{"compound": "Y2ZrP3", "space_group": "I4/mmm", "system": "(100) surface, 7.7 Å film", "method": "vdW-DF3-opt1", "D(E) averaged from about 0.2 eV below to about 0.2 eV above EF [states/eV per atom]": 0.361}
{"compound": "La6ZnIn", "space_group": "No. 139", "system": "(100) face, 10.6 Å thick", "method": "PBEsol", "D(E) averaged from about 0.2 eV below to about 0.2 eV above EF [states/eV per atom]": 1.188}
{"compound": "Sc3BiTe2", "space_group": "No. 71", "system": "(001) face, 6.2 Å thick", "method": "vdW-DF3-opt2", "work function Φ [eV]": 3.43}
{"compound": "MnAl", "space_group": "Pm-3m", "system": "(110) surface, 6.2 Å film", "method": "PBEsol", "total magnetic moment per atom [μB/atom]": 1.32}